Calculated properties

## the aqueous cleavage of the Ge-Ge bond of Ge(GeH3)(OH)2-GeH3 (a cluster model of germanium) by HF2⁻ with NH4⁺, 3 further explicit waters, etchant at 1 mol/L, its parts already together, direct path with no adduct
LC-ωPBE-D3(BJ)/SMD//B3LYP-D4 results
remark: this method missed its lab check; ωB97M-V's barriers for Ge and SiGe are far above those from measured etch rates
maximum Gibbs energy rise from the reactants or any minimum to a later transition state at 25 °C: 144.9 kJ/mol
log₁₀(k_TST/s⁻¹) per bond (25 °C, [preassociated etchant] = 1 M): -12.6

## the aqueous cleavage of the Si-Si bond of SiH2F-SiH3 (a cluster model of silicon) by F⁻, 3 further explicit waters, etchant at 1 mol/L, an alternative to the lowest path found, associative path
LC-ωPBE-D3(BJ)/SMD//B3LYP-D4 results
remark: this method missed its lab check; rough, as a constrained structure stands in for a saddle
maximum Gibbs energy rise from the reactants or any minimum to a later transition state at 25 °C: 85.7 kJ/mol

## aqueous oxidation of the Si-Si bond of SiH(GeH3)(SiH3)-SiH3 (a cluster model of SiGe) by HO2⁻, extra explicit H2O: 3, etchant: 1 mol/L, reaction type: multistep oxidation
r2SCAN-D4/SMD//B3LYP-D4 results
remark: this method missed its lab check
maximum Gibbs energy rise from the reactants or any minimum to a later transition state at 25 °C: 34.7 kJ/mol
log10 of the Eyring rate constant per bond (s⁻¹) at 25 °C and 1 M etchant: 6.7

## the aqueous cleavage of the Si-Si bond of Si(SiH3)2(OH)-SiH3 (a cluster model of silicon) by HF with HCl, 3 further explicit waters, etchant at 1 mol/L, its parts already together, associative path
r2SCAN-D4/SMD//B3LYP-D4 results
remark: this method missed its lab check
maximum Gibbs energy rise from the reactants or any minimum to a later transition state at 25 °C: 120.3 kJ/mol
log₁₀(k_TST/s⁻¹) per bond (25 °C, [preassociated etchant] = 1 M): -8.3